First-principles data

1. PtSnNbS6 (space group Cm): PBE+D3(BJ) cell volume per atom 20 Å^3/atom
2. ZnBa3P2S(110) slab (space group P4/mmm), 6.6 Å slab: SevenNet-0 (machine-learned potential) surface formation energy 0.3 J m-2
3. diamond cubic Si (space group Fd-3m), (110) surface, 7.7 Å film, hydrogen-capped: GGA-PBEsol CBM depth below vacuum 3.6 eV
4. ordered Ga0.5In0.5Sb (space group P3m1): GGA-PBE a 4.532 Å, lattice parameter c 7.483 Å, crystal density 5.340 g/cc, mean nearest-neighbor separation 2.745 Å, mean nearest-neighbour (NN) distance of indium for a coordination number of 4 2.836 Å
5. PdPtSi(100) slab (space group I-4m2), 4.0 Å slab: GGA-PBEsol E_vac − EF 5.2 eV
6. WMoTe4 (space group C2/m), sheet, 2 layers: optB88-vdW calculated bandgap 0.9 eV
7. LiAgCl2 (space group R3m), Mg substituting for Ag, 25% Mg: PBE+D3(BJ) (remark: doubtful) total magnetic moment per cell 0.475 Bohr magnetons, highest spin magnetic moment among all atomic sites 0.053 Bohr magnetons
8. α-potassium bifluoride(100) slab (space group I4/mcm), 8.2 Å slab: DFT-LDA calculated minimum vertical band gap 7.007 eV
9. MnCoPdNi (space group Pmm2), (110) surface, 6.4 Å film: GGA-PBEsol surface formation energy 2.0 J m-2
10. θ-Ga2Cu: GGA-PBEsol a 2.801 Å, lattice parameter c 5.755 Å; vs expt.: a = 2.83, c = 5.84 Å (tetragonal, 3-atom cell)
11. Zn4CdMgO6 (space group P3m1), point defect V(Zn)^{0} (site 3 of 4), 36-atom host supercell, chemical potentials taken from the elemental phases: PBEsol+D3 (remark: doubtful: it includes the strain energy of another functional's geometry) formation enthalpy 6.2 eV
12. Cu2ZnGeSe4 (space group I-4), B substituting for Zn, 1 in 4: GGA-PBEsol a 5.549 Å, lattice parameter c 10.96 Å, average of the 4 shortest interatomic distances from the doping site 2.118 Å, volume change per atom -1.964 %
13. boron nitride(110) slab (space group F-43m), 5.1 Å slab: PBE0@PBE calculated bandgap 4.8 eV; vs expt.: bulk BN (zincblende, F-43m): band gap 6.4 eV (300 K, indirect)
14. WSSe (space group P3m1): PBE+D3(BJ) a 3.215 Å, lattice parameter c 24.93 Å
15. ordered TiSi0.5Ge0.5 (space group C2/m): GGA-PBEsol D(E) averaged from about 0.2 eV below to about 0.2 eV above EF 0.505 states/eV per atom
16. Pb2CSe2 (space group I-4m2): revPBE+D3(BJ) D(E) averaged from about 0.4 eV below to about 0.4 eV above EF 0.225 states/eV per atom
17. LaRhSi3 (space group I4mm), Sb substituting for Si (5-fold site), 1 in 15: GGA-PBE (remark: doubtful: it includes the strain energy of another functional's geometry) substitution energy 0.7 eV
18. GaP3O9 (space group Cc): DFT-LDA (remark: doubtful) reciprocal of the direction-averaged inverse hole effective mass 4.529 mₑ
19. orthorhombic SRO(001) slab, 11.1 Å slab: PBE+rVV10L E_vac − EF 4.5 eV; vs expt.: SrRuO3 (Pnma): work function 4.95 eV
20. AlCu2ScO4(010) slab (space group C2/m), 6.1 Å slab: DFT-LDA ionisation energy 4.9 eV
21. Cu3Ni4Co3 (space group P3m1), point defect Fe(Co) (next to 6 Co and 6 Ni), x_Fe = 16.7%: GGA-PBEsol a 2.469 Å, lattice parameter c 20.25 Å, average of the 12 shortest interatomic distances from the doping site 2.461 Å, volume change per atom 0.273 %
22. wurtzite cadmium sulfide(11-20) slab, 8.4 Å slab: GGA-PBEsol (remark: doubtful: it includes the strain energy of another functional's geometry) surface formation energy 0.4 J m-2
23. Mo2W2Se7Te (space group Pm): PBE+D3(BJ) cell volume per atom 20 Å^3/atom
24. ZrSSe (space group P3m1): PBE+D3(BJ) ΔEf -1.5 eV/atom